Calculations on Sr$_{2}$HfMnO$_{6}$ (P4/mmm, tetragonal) ((001) in-plane biaxial strain of -2.4%) with RPBE (remark: not the ground state; doubtful) yield a N(E) within ~0.2 eV of E$_{F}$ of 0.094 states/eV per atom and a DOS spin polarization near E$_{F}$ of 77.52 %.
With PET-OMAD-S (machine-learned potential), we obtain for Cd3Be3S4Se2 (P3m1) an arithmetic mean of the Voigt and Reuss shear moduli of 24.80 GPa, a VRH Young's modulus of 65.97 GPa, an elastic stiffness coefficient c$_{11}$ of 88.90 GPa, an elastic stiffness coefficient c$_{12}$ of 43.99 GPa, an elastic stiffness coefficient c$_{13}$ of 45.00 GPa and an elastic stiffness coefficient c$_{33}$ of 153.8 GPa.
With DFT-r2SCAN, we obtain for Mg$_{2}$MoN$_{2}$F (P$\bar{6}$m2, hexagonal) a calculated band-gap energy of 0.00 eV.
With SevenNet-0+D3(BJ) (machine-learned potential), we obtain for ordered Ge$_{0.25}$Si$_{0.75}$O$_{2}$ (C2, monoclinic) ((001) in-plane biaxial strain of -1.5%) a total energy per atom referenced to zero strain of 1.238 meV per atom and a ⟨σ$_{∥}$⟩ (tension positive) of -0.964 GPa.
Calculations on double perovskite Rb$_{2}$KScF$_{6}$ (Fm$\bar{3}$m, cubic) with WC (remark: doubtful) yield a harmonic mean of the directional hole effective masses of 5.749 mₑ.
Calculations on ordered Sn$_{0.25}$Ge$_{0.75}$O$_{2}$ (C2/m, monoclinic) with rigid-ion Morse (force field) yield a cell volume per atom of 10.0 Å3/atom.
Calculations on ordered Zr$_{0.5}$Ti$_{0.5}$ (P$\bar{3}$m1, trigonal) with PET-OMAD-S (machine-learned potential) yield an enthalpy of formation of 0.05 eV per atom.
Calculations on Pb$_{2}$FeNbO$_{6}$ (P4/mmm, tetragonal) with DFT (LDA) yield an enthalpy of formation of -2.10 eV per atom.